| formula | space group | case | method | remark | direct multiphonon electron capture cross-section at 300 K, charge state +3 [cm²] | direct multiphonon electron capture cross-section at 150 K, charge state +3 [cm²] | direct multiphonon electron capture cross-section at 450 K, charge state +3 [cm²] | C<sub>n</sub> (300 K, direct multiphonon capture, defect charge q = +3 before capture) [cm³/s] | thermal activation energy of σ<sub>n</sub> near 300 K, electron capture at q = +3 [eV] |
|---|---|---|---|---|---|---|---|---|---|
| 4H-carborundum | P6<sub>3</sub>mc, No. 186 | C self-interstitial next to P replacing C (C<sub>i</sub>–P<sub>C</sub>), on the quasi-cubic site of C, net spin 0 μB at charge +3 and 1 μB at charge +2, in a metastable form at charge +3 | HSE06 + one-dimensional multiphonon theory | it has rearranged away from the named sites; the pair isn't bound at some charges; the carrier changes its orbital on the way; one vibration describes it poorly; from an extrapolated curve; other routes probably dominate; such values missed their lab check badly, and real capture can be far faster | 2.3e-21 | 1.9e-21 | 4.8e-21 | 4.5e-14 | 0.03 |